DFT results

crystal & space group & functional & result \\
\hline
CuPdS6 & P-1 & HSE06 & max abs(m) in Cu atomic spheres 0.37 μ_B \\
monoclinic VTaO4 & P21/c, no. 14 & HSE06 & max abs(m) in V atomic spheres 1.56 μ_B \\
triclinic Fe5NbP6O24 & P1, no. 1 & HSE06 & max abs(m) in Fe atomic spheres 4.06 μ_B \\
Fe2O4B warwickite & P21/c, no. 14 & HSE06 & max abs(m) in Fe atomic spheres 4.00 μ_B \\
orthorhombic BaMn3P3O12 & Imma, no. 74 & HSE06 & max abs(m) in Mn atomic spheres 4.26 μ_B \\
trigonal NiCuNaF6 & P-31c, no. 163 & HSE06 & max abs(m) in Ni atomic spheres 1.77 μ_B; max abs(m) in Cu atomic spheres 1.28 μ_B; max abs(m) in F atomic spheres 0.15 μ_B \\
monoclinic VNiO4 & Cm, no. 8 & HSE06 & max abs(m) in Ni atomic spheres 1.04 μ_B \\
triclinic NbMnBiO5 & P-1, no. 2 & HSE06 & max abs(m) in Mn atomic spheres 4.21 μ_B \\
CuIn2F8 & C2/m & HSE06 & max abs(m) in Cu atomic spheres 0.83 μ_B \\
CsFeCr2O8 & C2/m & HSE06 & max abs(m) in Fe atomic spheres 4.04 μ_B \\
monoclinic Re2BrCl8 & C2/m, no. 12 & HSE06 & max abs(m) in Re atomic spheres 0.99 μ_B \\
monoclinic Mn2ZnNa2O6 & C2/m, no. 12 & HSE06 & max abs(m) in Mn atomic spheres 2.69 μ_B \\
tetragonal Ru2Tl4OCl10 & I4/mmm, no. 139 & HSE06 & max abs(m) in Ru atomic spheres 0.92 μ_B \\
monoclinic CrAg2SrF8 & P2/m, no. 10 & HSE06 & max abs(m) in Cr atomic spheres 2.42 μ_B; max abs(m) in Ag atomic spheres 0.33 μ_B; max abs(m) in F atomic spheres 0.12 μ_B \\
trigonal Zr3SeCl7 & P3m1, no. 156 & HSE06 & max abs(m) in Zr atomic spheres 0.49 μ_B \\
FrW2O6 & I41/amd & HSE06 & max abs(m) in W atomic spheres 0.23 μ_B \\
tetragonal CuPdNi2N & P4/mmm, no. 123 & HSE06 & max abs(m) in Ni atomic spheres 0.95 μ_B; max abs(m) in Pd atomic spheres 0.22 μ_B \\
orthorhombic MnLiCs2O4 & Cmc21, no. 36 & HSE06 & max abs(m) in Mn atomic spheres 1.56 μ_B \\
Rb2PtAs & Cmcm & HSE06 & max abs(m) in Pt atomic spheres 0.16 μ_B; max abs(m) in As atomic spheres 0.12 μ_B \\
trigonal CrGdTeO6 & P-31c, no. 163 & HSE06 & max abs(m) in Gd atomic spheres 6.89 μ_B; max abs(m) in Cr atomic spheres 2.45 μ_B \\
triclinic Cu2AsO4 & P-1, no. 2 & HSE06 & max abs(m) in Cu atomic spheres 0.77 μ_B \\
triclinic SrMgNiP2O8 & P-1, no. 2 & HSE06 & max abs(m) in Ni atomic spheres 1.71 μ_B \\
AuSb2Xe2F12 & P-1 & HSE06 & max abs(m) in Au atomic spheres 0.52 μ_B \\
hexagonal KRb6O4 & P63mc, no. 186 & HSE06 & max abs(m) in O atomic spheres 0.48 μ_B \\